Calculated properties

| Formula | Symmetry | Case | Theory | Result |
|---|---|---|---|---|
| Ta4InC2As | P-6m2 | neutral antisite In on the As sublattice, 32-atom cell | r2SCAN meta-GGA | density of states within about 0.4 eV of the Fermi level 0.351 states/eV per atom |
| RhHg2 | P4/mmm | - | DFT (PBEsol) | density of states within about 0.4 eV of the Fermi level 0.414 states/eV per atom |
| TiTa2Ru6Al3 | P-3m1 | - | DFT (PBEsol) | density of states within about 0.4 eV of the Fermi level 0.504 states/eV per atom; shear modulus (Hill average) 120.1 GPa; Young's modulus (Hill average) 310.2 GPa; elastic constant C11 408.6 GPa; elastic constant C12 169.2 GPa; elastic constant C13 168.2 GPa |
| SrRu2IrGa4 | R-3m | - | DFT (PBEsol) | density of states within about 0.4 eV of the Fermi level 0.526 states/eV per atom |
| Ca3Sc3ZnS8 | R-3m | - | r2SCAN meta-GGA | density of states within about 0.4 eV of the Fermi level 0.225 states/eV per atom |
| Pt2GeSi2 | P-1 | neutral Pt vacancy (9-fold site), 30-atom cell | r2SCAN+D3(BJ) | density of states within about 0.4 eV of the Fermi level 0.322 states/eV per atom |
| LaPt2Ni | C2/m | Zr substituting for La (20-fold site), 1 in 9 | DFT (PBEsol) | density of states within about 0.4 eV of the Fermi level 0.769 states/eV per atom; net spin moment of the cell 0.000 μB; largest spin moment on one atom 0.000 μB |
| Sc2NS | P63/mmc | - | AM05 | density of states within about 0.4 eV of the Fermi level 0.360 states/eV per atom |
| Ti2Te | I4/mmm | - | OFR2 | density of states within about 0.4 eV of the Fermi level 0.871 states/eV per atom |
| Y6Au5Sn | Cmmm | - | vdW-DF2 | density of states within about 0.4 eV of the Fermi level 0.810 states/eV per atom |
| Hf6RuIn2 | P-62m | Ag dopant on an In site, 1 in 6 | DFT-LDA | density of states within about 0.4 eV of the Fermi level 1.105 states/eV per atom |
| Ti10Ga6N | P-31m | - | DFT-LDA | density of states within about 0.4 eV of the Fermi level 0.929 states/eV per atom |
| Ru3Ir2Cu2Al3 | P-1 | - | vdW-DF3-opt2 | density of states within about 0.4 eV of the Fermi level 0.897 states/eV per atom |
| Zr6RhAs2 | P31m | neutral Zr vacancy (14-fold site), 27-atom cell | HSEsol | density of states within about 0.4 eV of the Fermi level 0.611 states/eV per atom |
| RhGa4Al | I4/mcm | - | optB88-vdW | density of states within about 0.4 eV of the Fermi level 0.375 states/eV per atom |
| TiNbW4N6 | Pmm2 | S dopant on a N site (site 1 of 4), 1 in 12 | HSE03+SOC | density of states within about 0.4 eV of the Fermi level 0.372 states/eV per atom |